| Crystal | System | Theory | Remark | ΔEB(In 3d) with respect to the pristine-film In average [eV] |
|---|---|---|---|---|
| underdense amorphous InGaZnO4 of density 5.24 g/cm³ | In atom (with a share of the trapped electrons; neighbours O at 2.06 and 2.15 Å; H at 1.89 Å; nearest metal In at 2.76 Å; 1.55 Å from the defect) at an O vacancy holding one H (charge -1; as H on metal; the missing O was bonded to 2 In and 2 Zn; nearest metals In at 1.5 Å, In at 2.1 Å, Zn at 2.5 Å, Zn at 2.6 Å and Ga at 3.9 Å) | r2SCAN ΔSCF | not checked against measurements; a learned potential made the glass; metals trap two of the electrons, and in HSE06 such forms are almost never as stable as charge +1; without the cell's charged background, about 0.2 eV higher per unit of positive charge | 0.39 |